First-principles data

[GGA-PBEsol] thallium bismuth sulfide (TlBiS2) [R-3m, no. 166]: computed band gap = 0.16 eV; vs observed: band gap 0.4 eV